First-principles data

HfZnN2(110) surface (space group I-42d, tetragonal) (9.9 Å thick film) was studied in HSE06, where its calculated E_gap equals 2.2 eV.
Within HSE06, K2B4BiPO12 (space group P-1) is found to have a calculated E_gap of 3.6 eV.
Within HSE06, Bi2Sr4O(100) surface (space group I4mm, tetragonal) (5.0 Å thick film) is found to have a calculated E_gap of 0.9 eV.
LiKBr2(010) surface (space group Cmcm, orthorhombic) (14.5 Å thick film) was studied in HSE06, where its calculated E_gap equals 5.2 eV.
Within r²SCAN, Al3InP2As2(11-20) surface (space group R3m, rhombohedral) (10.0 Å thick film) is found to have a calculated E_gap of 1.3 eV.
CrSeI (space group Pmmn) was studied in r2SCAN+rVV10+SOC (remark: doubtful: the gap is so narrow that the bands may be crossed or inverted), where its calculated E_gap equals 0.1 eV.
Within ωB97X, MoOCl4 (space group I4, tetragonal) is found to have a calculated E_gap of 6.8 eV.
Within PBEsol+DMFT, Ru2LaGe2(100) surface (space group I4/mmm, tetragonal) (4.3 Å thick film) is found to have a calculated E_gap of 0.0 eV.
ZnCrZr2(110) surface (space group P4/mmm, tetragonal) (4.6 Å thick film) was studied in PBEsol, where its calculated E_gap equals 0.0 eV.
Within HSE06, a (10-10) film of Ni2Zn2Ge (about 14 Å thick (on the ordered crystal's own axes), with Pt for the outermost Ni) is found to have a calculated E_gap of 0.0 eV.
The (311) surface of IrSn2 (space group Fm-3m) (9.6 Å film) was studied in HSE06, where its calculated E_gap equals 0.0 eV. As measured, bulk IrSn2 (Fm-3m) has a band gap of 0 eV (a metal, no gap).
RhWTi2(110) surface (space group P4/mmm, tetragonal) (6.6 Å thick film) was studied in HSE06, where its calculated E_gap equals 0.0 eV.
Within rVV10, ThCaBr6 (space group Pmma, orthorhombic) is found to have a calculated E_gap of 2.1 eV.
TiZrAs(100) surface (space group I4/mmm, tetragonal) (7.5 Å thick film) was studied in HISS, where its calculated E_gap equals 0.0 eV.
NiFeSe4(001) surface (space group P2_1/c, monoclinic) (11.5 Å thick film) was studied in HSE06 (remark: doubtful), where its calculated E_gap equals 0.4 eV.
Within evGW0@r2SCAN, TiZr2HfO8 (space group C222, orthorhombic) is found to have a calculated E_gap of 5.5 eV.
Within HSEsol, a (110) film of LaY3In2 (about 9 Å thick ({10-10} on the underlying hexagonal axes), with Pb for the outermost In) is found to have a calculated E_gap of 0.0 eV.
Mn2Ge (space group Fmmm) was studied in rev-vdW-DF2, where its calculated E_gap equals 0.0 eV.
Within optPBE-vdW, Zn2MgSSe2(11-20) surface (space group P3m1, trigonal) (8.0 Å thick film) is found to have a calculated E_gap of 2.2 eV.
The (110) surface of MnCo4 (space group I4/m) (7.7 Å film) was studied in r2SCAN+rVV10, where its calculated E_gap equals 0.0 eV.
The (010) surface of La6SbTe3S2 (space group C2/m) (13.0 Å film) was studied in HSE06, where its calculated E_gap equals 0.0 eV.
Within HSE06, Mo7V5(100) surface (space group C2/m, monoclinic) (12.9 Å thick film) is found to have a calculated E_gap of 0.0 eV.
Ni3Si4(001) surface (space group C2/m, monoclinic) (13.5 Å thick film) was studied in HISS, where its calculated E_gap equals 0.0 eV.
Ca2MgSbBi(100) surface (space group Cmc2_1, orthorhombic) (9.4 Å thick film) was studied in HSE06, where its calculated E_gap equals 0.8 eV.